Calculated properties

Task: estimate the r2SCAN result for LiMg2Ni3 intermetallic in P6_3/mmc, hexagonal.
Answer: shear modulus 44 GPa and Young's modulus 116 GPa

Q: What does r2SCAN give for TaMo2Te5I in Pmmn?
A: The shear modulus is 21 GPa and the Young's modulus is 50 GPa.